Computed values

Mo (Im-3m), substitutional Cu-P pair (both on Mo sites), 108-site supercell / DFT-r2SCAN / Cu–P distance in the lowest-energy configuration found: 3.29 Å